First-principles data

crystal	system	functional	remark	result
diamond cubic Si	zirconium substitutional (Zr_Si), in its lowest form at each charge	r2SCAN meta-GGA	-	lowest principal elastic dipole moment at charge 0 (positive sign: defect expands the lattice) -7.4 eV; median of the three elastic dipole tensor eigenvalues for the defect with charge 0 (positive when the crystal tends to expand) 9.7 eV; largest principal value of the elastic dipole tensor in charge state 0 (positive for lattice expansion) 9.7 eV
baddeleyite (ZrO2)	vacancy-sulfur pair (V_O–S_O), in the lowest form on its migration path	DFT (PBEsol)	a rival form or path lies close; not checked against measurements	lowest principal elastic dipole moment at charge +2 and E_F = E_v (positive sign: defect expands the lattice) 5.6 eV; elastic dipole tensor, middle principal component, q = +2, E_F at VBM, positive if the defect expands the lattice 9.8 eV; elastic dipole tensor, max. principal value (q = +2, E_F at VBM, > 0 for expansion) 14.3 eV